First-principles data

Calculations on NaAg3Te4 (space group Pnma) with r2SCAN+rVV10 yield a ρ of 6.59 g cm⁻³, a ΔE vs. competing phases of 37 meV atom⁻¹ and a crystal binding energy relative to isolated atoms of 2.82 eV atom⁻¹.

With r2SCAN+rVV10, we obtain for SnVS₂ (space group P6̄m2, no. 187) a ρ of 5.05 g cm⁻³, a ΔE vs. competing phases of 77 meV atom⁻¹, a crystal binding energy relative to isolated atoms of 4.51 eV atom⁻¹ and a density of states at the Fermi level of 0.30 per eV per atom.

With DFT (r2SCAN), we obtain for terbium manganite (space group Cmcm, no. 63) a ρ of 7.90 g cm⁻³, a ΔE vs. competing phases of 100 meV atom⁻¹ and a density of states at the Fermi level of 0.03 per eV per atom.

Calculations on Hg₂Mo₂O₇ (space group P1̄, no. 2) with DFT (r2SCAN) yield a ρ of 7.06 g cm⁻³, a ΔE vs. competing phases of 8 meV atom⁻¹ and a crystal binding energy relative to isolated atoms of 4.54 eV atom⁻¹.

Calculations on Ta₂SiCS₄ (space group P3̄m1, no. 164) with r2SCAN+rVV10 yield a ρ of 6.54 g cm⁻³, a ΔE vs. competing phases of 70 meV atom⁻¹, a crystal binding energy relative to isolated atoms of 6.11 eV atom⁻¹ and a density of states at the Fermi level of 0.16 per eV per atom.

With r2SCAN+rVV10, we obtain for Al₄CrO₅(OH)₅ (space group Cmc2₁, no. 36) a ρ of 3.33 g cm⁻³, a ΔE vs. competing phases of 20 meV atom⁻¹ and a crystal binding energy relative to isolated atoms of 5.36 eV atom⁻¹.

With DFT (r2SCAN), we obtain for Ca3In2N4 (space group Pnnm) a ρ of 4.86 g cm⁻³ and a crystal binding energy relative to isolated atoms of 4.00 eV atom⁻¹.

Calculations on Tl₃BiAs₂ (space group R3m, no. 160) with DFT (r2SCAN) yield a ρ of 9.33 g cm⁻³, a ΔE vs. competing phases of 56 meV atom⁻¹, a crystal binding energy relative to isolated atoms of 2.35 eV atom⁻¹ and a density of states at the Fermi level of 0.41 per eV per atom.